Q: What does r2SCAN+rVV10 give for fluorinated α-Al2O3(0001), with 15.3 bridging F per nm², after adsorbing 5.8 HF per nm² (1.37 nm² cell) (remark: a rebuilt layer, which a real surface needn't reach; from a provisional projection)?
A: The mean F-H ICOHP (added F bonded to 1 H) is -9.13 eV and the mean F-H bond order ICOBI (added F bonded to 1 H) is 0.63.